Calculations on TiV$_{2}$C$_{2}$ in #166 with vdW-DF-cx yield a DOS within ~0.2 eV of E$_{F}$ of 0.356 states/eV per atom.
Calculations on Al6PAs2Sb3 in P3m1 (-1.5% biaxial strain in the (0001) plane) with HSE yield a calculated minimum vertical band gap of 1.069 eV.
Calculations on Fe$_{2}$Pd in #65 with GGA-PBEsol yield a lowest zone-centre optic mode frequency (negative when imaginary) of 117.0 cm-1.
With HSE, we obtain for CdSiPBi in #24 a conduction-band effective mass of 0.04 m0.
With r2SCAN-L, we obtain for TiRuRhMg in #216 (lattice fixed to that of TiRuRhIn) a DOS within ~0.2 eV of E$_{F}$ of 0.661 states/eV per atom and an average Fermi velocity of 4.621 10⁵ m/s.
With HSE, we obtain for Ag$_{2}$HgGeTe$_{4}$ in #121 (+1% (100) biaxial strain) a mean atomic volume of 32.6 Å³ per atom.
Calculations on WZr$_{4}$TiN$_{6}$ in #99 (lattice fixed to that of HfZr$_{4}$TiN$_{6}$) with optB88-vdW yield a DOS within ~0.4 eV of E$_{F}$ of 0.457 states/eV per atom.
With LDA, we obtain for Cs2ZrBr5I in I4mm a direction-averaged hole mass m$_{h}$ (harmonic mean) of 0.898 m0.
Calculations on In4AlPSb4 in R3m with r²SCAN yield a second-order elastic constant C$_{33}$ of 96.81 GPa, a second-order elastic constant C$_{44}$ of 21.85 GPa, a Poisson's ratio (Hill) of 0.289, a hardness (Vickers, empirical estimate) of 3.591 GPa, an isotropic aggregate V$_{P}$ of 3.927 km/s and a transverse sound velocity v$_{t}$ of the polycrystalline aggregate of 2.139 km/s.
Calculations on SnCuYS3 in Ama2, orthorhombic with BEEF-vdW yield a heat of formation of -1.14 eV atom⁻¹.
With r²SCAN, we obtain for Zr$_{4}$CdAg in #123 a ρ$_{calc}$ of 7.411 g/cm³, an average nearest-neighbor distance ⟨d$_{NN}$⟩ of 3.084 Å, an a-axis lattice constant of 3.213 Å, a length of lattice vector c of 12.70 Å and a mean distance d$_{avg}$ of the 12 nearest atoms from the Cd site of 3.174 Å.
Calculations on Y$_{2}$ZnCo$_{3}$ in #166 with r²SCAN (remark: doubtful: it relaxed to a cell whose proportions differ from the given one's by over 8%) yield a bulk modulus B of 94 GPa.
Calculations on ordered Ga$_{0.25}$Al$_{0.75}$As$_{0.5}$P$_{0.25}$Sb$_{0.25}$ in #8 with GFN1-xTB (tight binding) (remark: without LO-TO splitting) yield an ω$_{max}$(Γ) of 383 cm-1.
Calculations on Hf$_{2}$PdIn in #123 with PET-OMat-S (machine-learned potential) yield a heat of formation of -0.38 eV atom⁻¹.
With RPA@r2SCAN, we obtain for ordered Al$_{0.5}$Ga$_{0.5}$O in #9 a mixing enthalpy with respect to Imm2 GaO and Imm2 AlO of -44.65 meV atom⁻¹.
With r²SCAN, we obtain for HfZr2PbO8 in I-42m (at 2.5 GPa) (remark: without LO-TO splitting) an ω$_{max}$(Γ) of 692 cm-1.
Calculations on Ca$_{2}$MnAg$_{3}$Ge$_{4}$ in #21 with r²SCAN yield a calculated band gap of 0.00 eV.
Calculations on CaAsO$_{2}$Cl in #11 with GGA-PBEsol yield a lowest zone-centre optic mode frequency (negative when imaginary) of -173.7 cm-1, an average high-frequency dielectric constant of 3.839 and a direction-averaged n(0) of 1.959.
With HSE, we obtain for SrMnSn in P4/nmm a largest atomic spin magnetic moment of 4.336 μB.
Calculations on Hg4Mg2SeTe5 in Cm with GGA-PBEsol yield a mean atomic volume of 33.0 Å³ per atom.
Calculations on Sn$_{3}$SbO$_{4}$F$_{3}$ in #146 with SevenNet-l3i5 (machine-learned potential) (remark: without LO-TO splitting) yield an ω$_{max}$(Γ) of 678 cm-1.
Calculations on Freon 13 in #36 (under 6 GPa pressure) with LDA yield a calculated band gap of 6.62 eV.
With PET-OMat-S (machine-learned potential), we obtain for HfZr$_{2}$Cu in #123 (+0.8% (001) biaxial strain) (remark: without LO-TO splitting) an ω$_{max}$(Γ) of 175 cm-1.
With r²SCAN, we obtain for V4ZnCuC2 in P-6m2 a phonon contribution to the basal-plane electrical resistivity at room temperature of 80.51 μΩ·cm, a c-axis electron-phonon resistivity at room temperature of 72.81 μΩ·cm, an electron-phonon coupling constant λ of 0.761 and an electron MFP at room temperature of 2.120 nm.